Calculated properties

According to DD-PBE0, oxygen vacancy in low-density amorphous InGaZnO4 (4.75 g/cm³) (remark: a learned potential made the glass; not checked against measurements) has a standard deviation over samples of the long-range migration barrier from the deepest site, charge +2 of 0.19 eV.